DFT results

* Rb-Cd-Sn compound Rb2CdSn (space group #63): LAK (remark: doubtful: it includes the strain energy of another functional's geometry) energy of formation -0.27 eV per atom
* Ag2PdCoF6 (silver palladium cobalt fluoride) (space group #2), (110) facet, 12.8 Å thick film: hybrid DFT (HSE06) largest spin moment on one atom 3.260 μB
* ordered Ru2ZnSn0.5Ge0.5 (space group #123), neutral zinc vacancy (VZn) (14-fold site), supercell size: 32 atoms: BEEF-vdW density of states within about 0.4 eV of the Fermi level 1.021 states/eV per atom
* Al2GeTe (space group I-42d): DFT-PBEsol (remark: doubtful) mean electronic relative permittivity 11.87, long-wavelength refractive index (mean over directions) 3.446
* ZrPt7Ge2 (space group Fmmm), Fe substituting for Pt (10-fold site), 1 in 21: DFT-PBEsol substitution energy 1.01 eV
* Y-Pd-Zn-Al compound Y4PdZn2Al, film, in (10-10) orientation,, ~7 Å thick ({211} of the parent cubic lattice): DFT (r2SCAN) work function 3.22 eV
* ordered ZnW0.5Mo0.5N2 (space group #187): DFT-PBEsol computed smallest direct gap 1.539 eV
* Ru-Pt-Pd compound RuPt5Pd4 (space group #123), (110) facet, 7.7 Å thick film: PET-OMAD-S (machine-learned potential) surface energy 2.11 J/m²
* WTiMo2Se7S (space group #1), dopant pair: middle: rev-vdW-DF2 (remark: doubtful: it includes the strain energy of another functional's geometry) interaction energy of the pair (negative for attraction) 0.035 eV
* PtPdNi2Si2 (platinum palladium nickel silicide) (space group #99), copper on the nickel site (CuNi), substitution level 1/8: DFT (r2SCAN) substitution energy 1.14 eV
* Ca-Sc-Ni-Al compound CaScNi2Al4 (space group #38), sodium on the calcium site (NaCa), substitution level 1/4: DFT-PBEsol substitution energy 1.32 eV
* Sc-Pt-Al compound Sc3Pt2Al (space group #71), (100) facet, 3.5 Å thick film: hybrid DFT (HSE06) (remark: doubtful: it includes the strain energy of another functional's geometry) surface energy 1.40 J/m²
* cubic Laves phase LaAl2 (space group Fd-3m), In substituting for Al, 1 in 16: DFT-PBEsol density of states within about 0.4 eV of the Fermi level 0.626 states/eV per atom
* A15 Mo3Al, arsenic on the molybdenum site (AsMo), substitution level 1/24: DFT-PBEsol substitution energy 1.68 eV
* W5Mo4 (space group I4/mmm), (110) surface, 13.3 Å film: HSEsol density of states within about 0.2 eV of the Fermi level 0.492 states/eV per atom
* Cd3Hg3S5Se (space group P1): DFT (r2SCAN) lattice constant a 4.208 Å, lattice constant b 8.410 Å, lattice constant c 9.387 Å
* GeSiS3 (space group P21/c): hybrid DFT (HSE06) computed smallest direct gap 2.926 eV
* HfPdGe (hafnium palladium germanide) (space group #36): DFT (r2SCAN) lattice constant a 4.270 Å, lattice constant b 7.393 Å, lattice constant c 6.629 Å, density 11.35 g/cm³, mean distance to the nearest neighbour 2.613 Å, mean distance from Hf to its 14 nearest neighbours 3.033 Å
* ordered Mg0.5Zn0.5Sc (space group #225): DFT (r2SCAN) energy of formation -0.20 eV per atom
* Ba-Pd-In compound BaPdIn (space group #12), (001) facet, 22.8 Å thick film: DFT (r2SCAN) work function 2.22 eV
* Sr-Ru-Ga compound Sr2RuGa (space group #160): DFT (r2SCAN) density of states within about 0.4 eV of the Fermi level 0.652 states/eV per atom
* NiBiAsO5 (space group #2): hybrid DFT (HSE06) lattice constant a 5.263 Å, lattice constant b 6.745 Å, lattice constant c 6.869 Å
* Cs8Ag3AuBi4 (space group C2/m): DFT (r2SCAN) (remark: doubtful) hole mass (harmonic mean over directions) 1.701 m_e
* europous iodide (EuI2) (space group #62): DFT-PBEsol net moment 2.33 μB per atom
* AgInTiS3 (silver indium titanium sulfide) (space group #63), (010) facet, 22.7 Å thick film: r2SCAN+D3(BJ)-ATM work function 4.39 eV
* BaCaRu2O6 (space group Pmn21): DFT-PBEsol volume 11.9 Å³ per atom
* Ta-Ru-Co-Ga compound TaRuCoGa (space group #216): DFT (r2SCAN) density of states within about 0.4 eV of the Fermi level 0.363 states/eV per atom, spin polarisation near the Fermi level 92.39 %, largest spin moment on one atom 1.141 μB
* Ba-Sr-Ga-Al compound BaSr2Ga2Al3 (space group #194), thallium on the gallium site (TlGa), substitution level 1/8: DFT-PBEsol density of states within about 0.4 eV of the Fermi level 0.456 states/eV per atom
* Sc2PAs (space group R-3m), (11-20) surface, 3.8 Å film: DFT-PBEsol electron affinity 4.02 eV
* Au8Ga2Sb (gold gallium antimonide) (space group #2): DFT-PBEsol lattice constant a 3.837 Å, lattice constant b 6.548 Å, lattice constant c 8.305 Å
* Sr2RhCoSi2 (strontium rhodium cobalt silicide) (space group #115), lead on the silicon site (PbSi), 25% Pb doping: DFT (r2SCAN) lattice constant a 4.098 Å, lattice constant c 8.940 Å, mean distance from the doped site to its 4 nearest neighbours 2.641 Å, change in volume per atom 4.265 %
* ordered GaP0.5Sb0.5 (space group #26): hybrid DFT (HSE06) lattice constant a 4.079 Å, lattice constant b 7.076 Å, lattice constant c 6.725 Å, density 4.998 g/cm³, mean distance to the nearest neighbour 2.441 Å, mean distance from Sb to its 4 nearest neighbours 2.624 Å